Computed values

With PBE, we obtain for DyIrSb in Pnma (remark: 4f moments left out) a net magnetic moment μ of 0.0 μB/atom.